First-principles data

Sr$_{2}$MgIn$_{2}$ (space group P4/mbm, no. 127) by HSE06 -> mean density of states in a window of roughly ±0.4 eV centred on E$_{F}$ 0.631 states/eV per atom
Hf$_{2}$TaNbC$_{4}$ (space group R$\bar{3}$m, no. 166), point defect v$_\text{Ta}^{×}$, 32-atom host supercell by HSE06 (remark: doubtful: the average over energy may be far from the value at the Fermi level itself, and can even change the other way) -> mean density of states in a window of roughly ±0.4 eV centred on E$_{F}$ 0.206 states/eV per atom
TiPdCuIn (space group F$\bar{4}$3m, no. 216) by r2SCAN -> mean density of states in a window of roughly ±0.4 eV centred on E$_{F}$ 0.494 states/eV per atom
GdNi2O4 (space group I41/a) by PBEsol -> mean density of states in a window of roughly ±0.4 eV centred on E$_{F}$ 0.615 states/eV per atom, degree of spin polarisation around E$_{F}$ -43.03 %, highest spin magnetic moment among all atomic sites 6.871 Bohr magnetons